Computed values

When the (Sc$_\text{Zr}$–Sc$_\text{Zr}$) defect complex in baddeleyite (ZrO$_{2}$) (charge -1, spin 1/2, about C1 symmetry, nucleus: O with 2 Zr at 2.02 to 2.05 Å and 1 Sc at 2.15 Å, 2.76 Å from the atom with the most spin) is calculated with DD-PBE0 on HSE06 geometries (remark: this charge is never the stable one), the ¹⁷O Fermi contact term is -2.82 MHz, the anisotropic ¹⁷O hyperfine coupling constant b (A∥ = a + 2b) is -4.15 MHz, the ¹⁷O nuclear quadrupole coupling e²Qq/h is 0.72 MHz and the ∫(ρ↑ − ρ↓) dV over the atom's Voronoi cell is 0.022 electrons. We ran PBEsol on HSE06 geometries on the (Al$_\text{Hf}$–Si$_\text{Hf}$) defect complex in monoclinic HfO$_{2}$ (space group P2$_{1}$/c) (charge 0, spin 1/2, about C1 symmetry, nucleus: O with 1 Si at 1.66 Å and 2 Hf at 2.19 to 2.71 Å, 2.13 Å from the atom with the most spin) (remark: a lower, rearranged state exists) and found that its ¹⁷O Fermi contact term is -48.8 MHz, its anisotropic ¹⁷O hyperfine coupling constant b (A∥ = a + 2b) is -56.9 MHz, its ¹⁷O nuclear quadrupole coupling e²Qq/h is 5.35 MHz and its ∫(ρ↑ − ρ↓) dV over the atom's Voronoi cell is 0.355 electrons. When the (Ga$_\text{Al}$–Ge$_\text{Al}$) defect complex in alpha-Al$_{2}$O$_{3}$ (space group R$\bar{3}$c) (charge 0, spin 1/2, about C3 symmetry, nucleus: O with 4 Al at 1.84 to 1.99 Å, 4.19 Å from the atom with the most spin, mean of 3 alike) is calculated with DD-PBE0 on HSE06 geometries (remark: this charge is never the stable one), the ¹⁷O Fermi contact term is -5.49 MHz, the anisotropic ¹⁷O hyperfine coupling constant b (A∥ = a + 2b) is -0.79 MHz, the ¹⁷O nuclear quadrupole coupling e²Qq/h is 2.21 MHz and the ∫(ρ↑ − ρ↓) dV over the atom's Voronoi cell is 0.005 electrons.